First-principles data

Crystal, System, Theory, Remark, Voronoi atomic spin population ρ [electrons]
ferroelectric orthorhombic HfO2, "lutetium-on-hafnium substitution, charge +1, spin 1, about C1 symmetry, nucleus: Hf with 7 O at 2.02 to 2.18 Å, 3.13 Å from the atom with the most spin", PBEsol on HSE06 geometries, "a lower, rearranged state exists; the electron may be partly the host's own", -0.015